Computed values

thermal atomic layer deposition of ruthenium on Ru(10-11) from ruthenium acetylacetonate (Ru(acac)3) and Si₂H₆ (doses: 10 Pa for 2 s then 100 Pa for 10 s, with 5 s purges, acac: acetylacetonate) was studied in a mean-field microkinetic model on r2SCAN+rVV10//rev-vdW-DF2 (worse than guessing on published processes) (remark: this model missed its lab check; the precursor already loosens a ligand as it lands; the model has no sink for the precursor's carbon, so any that stays limits growth; no growth of Ru, with solid SiO2 favoured; that may be false, as this functional puts deposition too far uphill), where its net growth per cycle of ruthenium at a deposition temperature of 100 °C equals 0.00 atoms/nm² and its net growth per cycle of ruthenium at a deposition temperature of 200 °C equals 0.00 atoms/nm².